Within r²SCAN with HSE06's shift, glassy aluminum silicon boron oxide (Si/(Al+Si+B) = 0.36, B/(Al+Si+B) = 0.13) (remark: a learned potential made the glass) is found to have a calculated Tauc gap of 6.247 eV and a RI at 633 nm of 1.559.

Within r²SCAN+rVV10, amorphous Si56Al22Zr22 oxynitride with 22% N (remark: a learned potential made the glass) is found to have a Born effective charge averaged over Al atoms of 2.83 e, a Born effective charge averaged over N atoms of -2.33 e, a Born effective charge averaged over O atoms of -1.96 e, a Born effective charge averaged over Si atoms of 3.32 e and a Born effective charge averaged over Zr atoms of 4.51 e.

glassy niobium tantalum titanium tellurium oxide (Te/(Nb+Ta+Ti+Te) = 0.2, Ta/(Nb+Ta+Ti+Te) = 0.17, Ti/(Nb+Ta+Ti+Te) = 0.12) was studied in r²SCAN with HSE06's shift (remark: a learned potential made the glass), where its calculated Tauc gap equals 3.842 eV and its RI at 633 nm equals 2.180.

A Eu substitutional on Zr in glassy ZrO$_{2}$ (mean over sites) was studied in HSE06 (remark: this method missed its lab check; a learned potential made the glass; only 1 of 6 sites gave a value), where its vertical CTL (-1 → 0) vs. VBM equals 0.01 eV and its vertical transition level (-1 → 0), depth below the conduction band minimum equals 5.34 eV.